Computed values

compound & symmetry & system & method & remark & result \\
\hline
Sr4CaB3PN5 & P4/mmm & closely spaced dopants & DFT (PBEsol) & - & density of electronic states g(E) within roughly 0.4 eV on either side of the Fermi level 0.287 states/eV per atom \\
CsSiTe3 & Cc & - & DD-r2SCANH & - & calculated widest gap in the density of states around E_F 2.351 eV; calculated HOMO-LUMO gap 2.351 eV \\
LiOsF6 & R-3 & - & HSE06 hybrid DFT & - & calculated band-gap energy 3.55 eV \\
Ca2Cu8SbAs3 & Amm2 & - & DFT (PBEsol) & - & ΔE_f -0.34 eV/atom \\
Ti2PtNiGe2 & P-4m2 & point defect Ge_Ni⁰, 24-atom simulation cell & DFT (PBEsol) & doubtful: the moment doesn't fit the electron count, so bands are partly filled on this k-mesh & cell spin magnetic moment 1.033 μB; largest local spin magnetic moment μ_spin 0.150 μB \\
Zr2Ni4ZnAl(10-10) slab & P-3m1 & 7.0 Å thin film & SevenNet-0 (machine-learned potential) & - & E_surf 2.08 J/m² \\
HfZrNb2N4 & P-1 & point defect S_N (next to 1 Hf, 3 Nb and 2 Zr), site fraction 1/16 & r2SCAN meta-GGA & - & density of electronic states g(E) within roughly 0.4 eV on either side of the Fermi level 0.251 states/eV per atom \\
stannite-type Cu2CdSnSe4 & - & point defect Mn_Cu, 25% Mn-doped & DFT (PBEsol) & doubtful: the moment doesn't fit the electron count, so bands are partly filled on this k-mesh & cell spin magnetic moment 4.311 μB; largest local spin magnetic moment μ_spin 3.979 μB \\